First-principles data

Q: What does r2SCAN+rVV10 give for Sr3Ag8TiNb3O13 in #85?
A: The reflectance difference between polarizations at 633 nm is 12 points.

Q: What does r2SCAN+rVV10 give for NaLiY3Te2Se3 in #160?
A: The reflectance difference between polarizations at 633 nm is 24 points.

Task: estimate the DFT-r2SCAN result for B2 HfPt in Pm-3m.
Answer: reflectance difference between polarizations at 633 nm 0 points, avg. imaginary dielectric constant from band-to-band transitions (800–2500 nm) 28.2, volume-normalized absorption cross-section of a small spherical particle in water, averaged over λ = 700–1350 nm 3.8 μm² per μm³ and volume-normalized absorption cross-section of a small spherical particle in water, averaged over λ = 400–700 nm 35.0 μm² per μm³

Q: What does DFT-r2SCAN give for CaNbO3 in Pnma (wavelength: 633, thickness: 10)?
A: The reflectance difference between polarizations at 633 nm is 34 points.

Q: What does DFT-r2SCAN give for RbBa3O2 in #11?
A: The reflectance difference between polarizations at 633 nm is 29 points, the avg. imaginary dielectric constant from band-to-band transitions (800–2500 nm) is 7.6, the volume-normalized absorption cross-section of a small spherical particle in water, averaged over λ = 700–1350 nm is 51.4 μm² per μm³ and the volume-normalized absorption cross-section of a small spherical particle in water, averaged over λ = 400–700 nm is 8.9 μm² per μm³.

Q: What does r2SCAN+rVV10 give for Sr2Ag4Nb3O10 in #65?
A: The reflectance difference between polarizations at 633 nm is 20 points.

Task: estimate the DFT-r2SCAN result for BaAg6Al4Ge2O12 in #12.
Answer: reflectance difference between polarizations at 633 nm 58 points, avg. imaginary dielectric constant from band-to-band transitions (800–2500 nm) 0.0, volume-normalized absorption cross-section of a small spherical particle in water, averaged over λ = 700–1350 nm 38.2 μm² per μm³ and volume-normalized absorption cross-section of a small spherical particle in water, averaged over λ = 400–700 nm 4.2 μm² per μm³

Q: What does DFT-r2SCAN give for Mg3WON3 in #221?
A: The reflectance difference between polarizations at 633 nm is 0 points, the avg. imaginary dielectric constant from band-to-band transitions (800–2500 nm) is 0.5, the volume-normalized absorption cross-section of a small spherical particle in water, averaged over λ = 700–1350 nm is 35.8 μm² per μm³ and the volume-normalized absorption cross-section of a small spherical particle in water, averaged over λ = 400–700 nm is 6.2 μm² per μm³.

Q: What does DFT-r2SCAN give for ordered Na1.5Li14.5Cu5Al11 in #217?
A: The reflectance difference between polarizations at 633 nm is 0 points and the redness minus yellowness (a* − b*) is 48.

Q: What does DFT-r2SCAN give for InGa2SnO6 in #58?
A: The reflectance difference between polarizations at 633 nm is 22 points, the avg. imaginary dielectric constant from band-to-band transitions (800–2500 nm) is 6.4, the volume-normalized absorption cross-section of a small spherical particle in water, averaged over λ = 700–1350 nm is 22.3 μm² per μm³ and the volume-normalized absorption cross-section of a small spherical particle in water, averaged over λ = 400–700 nm is 9.1 μm² per μm³.

Task: estimate the DFT-r2SCAN result for Li3MgHf8Zr4N16 in #42.
Answer: reflectance difference between polarizations at 633 nm 35 points, avg. imaginary dielectric constant from band-to-band transitions (800–2500 nm) 7.4, volume-normalized absorption cross-section of a small spherical particle in water, averaged over λ = 700–1350 nm 19.6 μm² per μm³ and volume-normalized absorption cross-section of a small spherical particle in water, averaged over λ = 400–700 nm 13.4 μm² per μm³

Task: estimate the DFT-r2SCAN result for SrPtSb in #187.
Answer: reflectance difference between polarizations at 633 nm 41 points, avg. imaginary dielectric constant from band-to-band transitions (800–2500 nm) 8.9, volume-normalized absorption cross-section of a small spherical particle in water, averaged over λ = 700–1350 nm 5.5 μm² per μm³ and volume-normalized absorption cross-section of a small spherical particle in water, averaged over λ = 400–700 nm 23.0 μm² per μm³

Q: What does DFT-r2SCAN give for Ga8ON7 in P3m1?
A: The reflectance difference between polarizations at 633 nm is 2 points, the avg. imaginary dielectric constant from band-to-band transitions (800–2500 nm) is 3.6, the volume-normalized absorption cross-section of a small spherical particle in water, averaged over λ = 700–1350 nm is 19.7 μm² per μm³ and the volume-normalized absorption cross-section of a small spherical particle in water, averaged over λ = 400–700 nm is 1.9 μm² per μm³.

Task: estimate the DFT-r2SCAN result for CaY3O2N2 in #166.
Answer: reflectance difference between polarizations at 633 nm 13 points, avg. imaginary dielectric constant from band-to-band transitions (800–2500 nm) 10.0, volume-normalized absorption cross-section of a small spherical particle in water, averaged over λ = 700–1350 nm 31.5 μm² per μm³ and volume-normalized absorption cross-section of a small spherical particle in water, averaged over λ = 400–700 nm 14.9 μm² per μm³

Q: What does r2SCAN+rVV10 give for MgHf3S6 in #12 (wavelength: 633, thickness: 10)?
A: The reflectance difference between polarizations at 633 nm is 14 points.

Task: estimate the DFT-r2SCAN result for Ni4Al3Si5 in #215.
Answer: reflectance difference between polarizations at 633 nm 0 points, avg. imaginary dielectric constant from band-to-band transitions (800–2500 nm) 11.6, volume-normalized absorption cross-section of a small spherical particle in water, averaged over λ = 700–1350 nm 14.1 μm² per μm³ and volume-normalized absorption cross-section of a small spherical particle in water, averaged over λ = 400–700 nm 11.1 μm² per μm³

Task: estimate the DFT-r2SCAN result for Li4Au2InSn in I-42d.
Answer: reflectance difference between polarizations at 633 nm 2 points

Task: estimate the DFT-r2SCAN result for NH4Ga4F12 in #217.
Answer: reflectance difference between polarizations at 633 nm 0 points, avg. imaginary dielectric constant from band-to-band transitions (800–2500 nm) 0.0, volume-normalized absorption cross-section of a small spherical particle in water, averaged over λ = 700–1350 nm 51.2 μm² per μm³ and volume-normalized absorption cross-section of a small spherical particle in water, averaged over λ = 400–700 nm 1.3 μm² per μm³

Task: estimate the DFT-r2SCAN result for K12WO6 in #14.
Answer: reflectance difference between polarizations at 633 nm 19 points, avg. imaginary dielectric constant from band-to-band transitions (800–2500 nm) 5.8, volume-normalized absorption cross-section of a small spherical particle in water, averaged over λ = 700–1350 nm 58.8 μm² per μm³ and volume-normalized absorption cross-section of a small spherical particle in water, averaged over λ = 400–700 nm 9.4 μm² per μm³

Task: estimate the DFT-r2SCAN result for Li3Au2Sn2 in #115.
Answer: reflectance difference between polarizations at 633 nm 1 points

Task: estimate the DFT-r2SCAN result for NaZn2O2 in I4/mmm.
Answer: reflectance difference between polarizations at 633 nm 19 points, avg. imaginary dielectric constant from band-to-band transitions (800–2500 nm) 2.8, volume-normalized absorption cross-section of a small spherical particle in water, averaged over λ = 700–1350 nm 54.9 μm² per μm³ and volume-normalized absorption cross-section of a small spherical particle in water, averaged over λ = 400–700 nm 8.5 μm² per μm³

Q: What does DFT-r2SCAN give for Ba6Bi7O21 in #148?
A: The reflectance difference between polarizations at 633 nm is 1 points, the avg. imaginary dielectric constant from band-to-band transitions (800–2500 nm) is 2.8, the volume-normalized absorption cross-section of a small spherical particle in water, averaged over λ = 700–1350 nm is 37.3 μm² per μm³ and the volume-normalized absorption cross-section of a small spherical particle in water, averaged over λ = 400–700 nm is 8.5 μm² per μm³.

Task: estimate the DFT-r2SCAN result for Li6CaSn2Bi in #71.
Answer: reflectance difference between polarizations at 633 nm 12 points and redness minus yellowness (a* − b*) 45

Q: What does DFT-r2SCAN give for CaY5P2S4 in #164?
A: The reflectance difference between polarizations at 633 nm is 15 points, the avg. imaginary dielectric constant from band-to-band transitions (800–2500 nm) is 16.2, the volume-normalized absorption cross-section of a small spherical particle in water, averaged over λ = 700–1350 nm is 34.8 μm² per μm³ and the volume-normalized absorption cross-section of a small spherical particle in water, averaged over λ = 400–700 nm is 11.1 μm² per μm³.